Simulation summary

amorphous In-Ga-Zn-O (In:Ga:Zn = 4:1:1), 13 O atoms (those within 4 Å of the defect) at an O vacancy holding one H (charge -1; as H on metal; the missing O was bonded to 2 In and 2 Ga; nearest metals Ga at 1.8 Å, Ga at 2.2 Å, In at 2.3 Å, In at 2.3 Å and Ga at 3.4 Å) by r²SCAN (remark: not checked against measurements; a learned potential made the glass; the structure isn't a minimum in HSE06; it may ionize in a larger cell; metals trap two of the electrons, and in HSE06 such forms are almost never as stable as charge +1; without the cell's charged background, about 0.2 eV higher per unit of positive charge) → average defect-induced change in the initial-state O 1s binding energy of the same atoms -0.06 eV
SiF/C54-TiSi2(111) (Si-terminated, Si precoverage 17.6 nm⁻²), simulation cell of 1.36 nm² in the surface plane by rev-vdW-DF2 (remark: this method missed its lab check on clean surfaces; the surface itself rearranges; the layer rearranges into a lower form than its reference; an adsorbed state may be short-lived; the layer has a lower arrangement that the search missed; the search may have missed a lower arrangement of the layer) → coverage-induced change in adsorption energy from the clean surface (positive if weaker) -0.45 eV
ZrO2 [P42/nmc, no. 137], Mo at an interstitial site (Mo_i) by r²SCAN (remark: this charge state isn't settled) → dNN(Mo–O) at q = +3 2.09 angstrom, dNN(Mo–O) at q = +2 2.12 angstrom
hydroxylated α-cristobalite SiO2(101) (single silanols, 4.9 OH/nm²), O atom (in C7H12HfNO2; bonded to O and Hf) of the adsorbed product of the step O-Hf(C5H5)(NMe2)2* + H2O2 → O-Hf(C5H5)(NMe2)(OOH)* + HNMe2 (earlier: HfCp(NMe2)3 binds at O-H and loses NMe2 as HNMe2), at a coverage of 0.61/nm² by HSE06 ΔSCF on r2SCAN+rVV10 geometries (remark: not checked against measurements; the product may have lower forms; less sure, as electrons probably drifted into a level that the hole pulls down) → O 1s binding energy shift relative to the O atom bonded to H and O in gas-phase H2O2 -2.85 eV
β-Si3N4 [P63/m], interstitial Ta, charge +1, spin 1, about S6 symmetry, nucleus: N with 3 Si at 1.76 to 1.77 Å and 1 Ta at 2.41 Å, 2.41 Å from the atom with the most spin, mean of 6 alike by r2SCAN on HSE06 geometries → ¹⁴N NQCC -1.29 MHz, net spin within the atom's Voronoi cell 0.027 electrons
the gas-phase ion-pair formation e⁻ + Ta(NtBu)Cl3 → TaCl3⁻ + NtBu⁺ (rearranged) + e⁻ by r2SCAN-D4//ωB97X-D3(BJ) (remark: not checked against measurements; the double hybrid and the other functionals disagree; a ground state's spin is unsure) → thermochemical onset at 0 K 10.76 eV
HCN on Al-terminated RuAl(100) by RPBE//rev-vdW-DF2 (remark: the same calculation in rev-vdW-DF2 missed its lab check) → energy of adsorption (negative = exothermic) -0.80 eV, formation energy relative to CH4(g), NH3(g) and H2(g) 2.40 eV
c-Si, C at an interstitial site neighboring F at an interstitial site (C_i–F_i), charge 0, spin 1/2, about Cs symmetry, nucleus: F with 1 Si at 1.66 Å, part of the defect, 2.7 Å from the atom with the most spin by PBEsol on HSE06 geometries (remark: sensitive to the k-mesh; rough, as it's sensitive to the k-mesh; in a test radical the isotropic part was over 25% off the all-electron value) → ¹⁹F isotropic hyperfine interaction A_iso -3.32 MHz, b(¹⁹F) in A∥ = a + 2b 0.71 MHz
gaseous Si(NMe2), name: (dimethylamido)silicon by PBE0-D3(BJ)//ωB97X-D3(BJ) (remark: not checked against measurements) → IP_vert 6.61 eV, IE_ad 6.53 eV
aqueous cleavage of the Ge-Ge bond of Ge(GeH3)(OH)2-GeH3 (a cluster model of germanium) by acid hydrolysis with H3O⁺, associative alternative to the lowest reaction path identified, at 1 M etchant with 3 more explicit waters by LC-ωPBE-D3(BJ)/SMD//B3LYP-D4 (remark: this method missed its lab check; probably too high, as the hydronium must stay beside the bond; ωB97M-V's barriers for Ge and SiGe are far above those from measured etch rates) → ΔG‡ at 25 °C (maximum rise in G from the reactants or any prior minimum) 195.6 kJ mol⁻¹
P21/c-phase HfO2 doped with tin (3.12% of cations) and containing uncompensated oxygen vacancies (1.56% of oxygen sites), fully relaxed, single Hf31SnO63 SQS by r²SCAN (remark: not checked against measurements) → mean static dielectric constant at fixed strain 18.4, average high-frequency dielectric constant ε∞ 4.66, minimum principal value of the static relative permittivity tensor at fixed strain 15.2, ε2^S (static, ε1^S ≤ ε2^S ≤ ε3^S, principal values) 19.2, highest principal static k value at fixed strain 20.6
gaseous SiCpF2⁻, singlet, rearranged, anion of: (cyclopentadienyl)difluorosilicon by ωB97X-D3(BJ) → Hirshfeld charge of the silicon atom 0.08 e, q_Hirshfeld per F atom -0.29 e
amorphous Rh20Si80, melt-quenched, atoms at rest by LDA + Kubo-Greenwood on PBEsol geometries (remark: the same calculation in r2SCAN missed its lab check on glasses; such Si-rich glasses come out far too low; a learned potential made the glass) → resistivity at 0 K 265 micro-ohm cm
the gas-phase ligand exchange ScCl3 + Al(CH3)3 → Sc(CH3)Cl2 + Al(CH3)2Cl by PW6B95-D3(BJ)//ωB97X-D3(BJ) (remark: not checked against measurements) → enthalpy change from reactants to products at 298 K 44.9 kJ mol⁻¹
aqueous conversion of [Ti(C2H4NO2)2(OH)2] (distorted octahedral, singlet, ligand bound by 2 amine N and 2 carboxyl O) to [TiO(C2H4NO2)(C2H5NO2)(OH)] (trigonal bipyramidal, singlet, ligand bound by 1 amine N and 2 carboxyl O, protonated at amine N), balanced by liquid water; ligand, in any protonation state: glycinate by ωB97M-V/SMD//B3LYP-D4 with no outer waters (remark: not checked against measurements) → Gibbs energy change under standard-state conditions at 25 °C 16.3 kJ mol⁻¹
clean GaN(10-10), O atom (in Cl2MoO2; bonded to Mo, and to Ga of the surface) of reacted MoO2Cl2 (split into ClMoO2 (on Ga and N) and Cl (on Ga)), at a coverage of 1.01/nm² by HSE06 ΔSCF on r2SCAN+rVV10 geometries (remark: its lab check passed, but had no case like this; other products may be lower; less sure, as electrons probably drifted into a level that the hole pulls down) → BE(O 1s) relative to E_vac of the surface prior to adsorption (single-line experimental calibration) 536.20 eV